First-principles data

r2SCAN gives ordered Sn0.4Ge0.6 in #12 (remark: without LO-TO splitting) a highest Γ-point phonon frequency of 267 1/cm.

PBEsol predicts that Hf2Pt2GaSb in I-42d (remark: without LO-TO splitting) has a highest Γ-point phonon frequency of 202 1/cm.

HSE06 predicts that Au2Cl6CsRh in #148 (under 6 GPa pressure) (remark: without LO-TO splitting) has a highest Γ-point phonon frequency of 378 1/cm.

PBEsol predicts that HgMg2ZnSeTe3 in Amm2 (remark: without LO-TO splitting) has a highest Γ-point phonon frequency of 281 1/cm.

rVV10 gives 2H-Se2V (remark: without LO-TO splitting) a highest Γ-point phonon frequency of 319 1/cm.

PBEsol predicts that PdPtW in #63 (remark: without LO-TO splitting) has a highest Γ-point phonon frequency of 237 1/cm.

PBEsol predicts that AsBaBrMg in #129 (+2% (110) biaxial strain) (remark: without LO-TO splitting) has a highest Γ-point phonon frequency of 262 1/cm.

r2SCAN gives LaLuCN2O2 in P3m1 (remark: without LO-TO splitting) a highest Γ-point phonon frequency of 2143 1/cm.

LDA predicts that MgTe in #136 (under 0.5 GPa pressure) (remark: without LO-TO splitting) has a highest Γ-point phonon frequency of 283 1/cm.

PBEsol predicts that BrLiSZn in #156 (using the LiCdSBr cell parameters) (remark: without LO-TO splitting) has a highest Γ-point phonon frequency of 308 1/cm.

HSE06 gives Co3Fe2Sn in #164 (using the Fe2Co3Ge cell parameters) (remark: without LO-TO splitting) a highest Γ-point phonon frequency of 339 1/cm.

r2SCAN gives ordered Sn0.5Si0.5As in #122 (remark: without LO-TO splitting) a highest Γ-point phonon frequency of 389 1/cm.

MACE-MPA-0 (machine-learned potential) predicts that Ba3BeN2S in #123 (remark: without LO-TO splitting) has a highest Γ-point phonon frequency of 1156 1/cm.

PBEsol predicts that BiBr5IInK2 in #1 (remark: without LO-TO splitting) has a highest Γ-point phonon frequency of 143 1/cm.

r2SCAN+D3(BJ) predicts that Bi4Cl4OSSe2 in #8 (+4.5% strain applied along the [001] axis) (remark: without LO-TO splitting) has a highest Γ-point phonon frequency of 484 1/cm.

r2SCAN+D3(BJ) predicts that ordered NbSi0.75Ge0.25Se in #121 (remark: without LO-TO splitting) has a highest Γ-point phonon frequency of 486 1/cm.

r2SCAN predicts that BaSe3Zr in #65 (remark: without LO-TO splitting) has a highest Γ-point phonon frequency of 233 1/cm.

PBEsol predicts that ordered Sr1.5Ca0.5NBr in #166 (remark: without LO-TO splitting) has a highest Γ-point phonon frequency of 404 1/cm.

Stillinger-Weber (force field) gives ordered Cd0.2Zn0.8Se in #160 (-2.25% (0001) biaxial strain) (remark: without LO-TO splitting) a highest Γ-point phonon frequency of 338 1/cm.

PBEsol gives AgSe4SiTl in #82 (remark: without LO-TO splitting) a highest Γ-point phonon frequency of 401 1/cm.

PBEsol gives PbSe2Zn in #31 (remark: without LO-TO splitting) a highest Γ-point phonon frequency of 221 1/cm.

PBEsol gives Ag3Ni2Zr in #191 (remark: without LO-TO splitting) a highest Γ-point phonon frequency of 336 1/cm.

GFN1-xTB (tight binding) gives ordered In0.5Al0.5P0.5As0.5 in #25 (-0.75% strain applied along the [001] axis) (remark: without LO-TO splitting) a highest Γ-point phonon frequency of 397 1/cm.

LDA+SOC predicts that LiSScTe in #156 (using the LiLuSTe cell parameters) (remark: without LO-TO splitting) has a highest Γ-point phonon frequency of 371 1/cm.

PBEsol gives CoNi3Sc6Zn2 in #107 (remark: without LO-TO splitting) a highest Γ-point phonon frequency of 278 1/cm.

HSE06 gives Mo5TaW2 in #139 (remark: without LO-TO splitting) a highest Γ-point phonon frequency of 272 1/cm.

PET-OMAD-S (machine-learned potential) predicts that MgSrTe2 in #166 (remark: without LO-TO splitting) has a highest Γ-point phonon frequency of 219 1/cm.

HSE12s predicts that hexagonal InFeO3 in P63/mmc (remark: not the ground state; without LO-TO splitting) has a highest Γ-point phonon frequency of 689 1/cm.

rVV10 predicts that HfPt2Se5Te in #156 (-0.8% (0001) biaxial strain) (remark: without LO-TO splitting) has a highest Γ-point phonon frequency of 213 1/cm.

HISS gives F3NO4Sn3 in #146 (remark: without LO-TO splitting) a highest Γ-point phonon frequency of 1492 1/cm.

r2SCAN+D3(BJ) gives GaN4Sc2Y in #160 (remark: without LO-TO splitting) a highest Γ-point phonon frequency of 657 1/cm.

HSE06 gives CsNbO3 in R3m (remark: without LO-TO splitting) a highest Γ-point phonon frequency of 723 1/cm.